Simulation summary

GGA-PBEsol run on Ga3 Mg4 Pt2 (110) (space group C2/m), 8.1 Å film finished: surface energy = 1.27 J/m^2
r2SCAN+SOC run on Ti4Nb3Pd (space group Pmmm) finished: density of states within about 0.4 eV of the Fermi energy = 1.387 states/eV per atom
GGA-PBEsol run on As1 Fr1 Na2 S4 (100) (space group I-42m), 7.2 Å film finished: E_vac − E_CBM = 3.43 eV
MACE-MPA-0 (machine-learned potential) run on Ag1 Al3 Ni2 (space group P4/mmm) finished: atomic volume = 13.5 Å³/atom
r²SCAN run on Al8 Mo2 Ta1 Ti1 (space group Imm2), neutral aluminum vacancy (VAl) (next to 8 Al, 2 Mo, 1 Ta and 1 Ti), 36-atom cell finished: average outward displacement of the defect's nearest neighbors = -0.043 Å, displacement d_max of the most displaced host atom = 0.224 Å
rVV10 run on H4NI phase III, neutral iodine vacancy (VI), 48-atom cell finished: M_tot per cell = 0.926 μ_B, largest single-site spin moment (m_max) = 0.019 μ_B
HSE12 run on Au1 Co1 F6 (space group P-1), ultrathin sheet, 3 layers finished: ionization potential = 10.90 eV
GGA-PBEsol run on L12 TiCo3 (space group Pm-3m), nickel substituting for cobalt (NiCo), 1 in 24 finished: density of states within about 0.4 eV of the Fermi energy = 1.338 states/eV per atom, spin polarisation in the vicinity of the Fermi level = -11.78 %, M_tot per cell = 4.617 μ_B, largest single-site spin moment (m_max) = 0.273 μ_B
GGA-PBEsol run on Co2 Fe2 Ni1 (space group I4mm) finished: transverse acoustic velocity v_T in polycrystalline form = 3.108 km s⁻¹, elastic Debye temperature θ_D = 470.2 K
GGA-PBEsol run on Nb3TiC2Ge2 (space group P3m1), (11-20) surface, 4.7 Å film finished: surface energy = 2.50 J/m^2
SCAN0 run on Cd2 Mg1 S1 Se2 (space group Cmc2_1), bismuth substituting for selenium (BiSe), 1 in 12 finished: M_tot per cell = 1 μ_B, largest single-site spin moment (m_max) = 0.339 μ_B
HSE12s run on Cu4 Gd1 In1 (space group F-43m), calcium substituting for gadolinium (CaGd), 1 in 4 (remark: doubtful) finished: M_tot per cell = 21.5 μ_B, largest single-site spin moment (m_max) = 6.948 μ_B